First-principles data

Q: What does PBEsol give for Co₂MnMg [No. 123] (ε_biax = -0.75% in the (001) plane) (remark: without LO-TO splitting)?
A: The top zone-centre optical mode is 306 cm^-1.